Q: What does GGA-PBEsol give for a neutral Zr vacancy (V_Zr) (site 3 of 3) in SnZr3Hf4 in Pmm2 (32-atom supercell, referenced to the pure elements)?
A: The E_form is 1.9 eV.

Task: estimate the r²SCAN result for a Sb-for-Co substitution (Sb_Co) in Cr2CoO4 in I4_1/amd (site fraction 1/4).
Answer: unit cell dimension a 5.982 Å, length of lattice vector c 8.423 Å, average distance from the dopant site to its 4 nearest neighbors 2.117 Å and atomic volume change ΔΩ/Ω0 4.516 %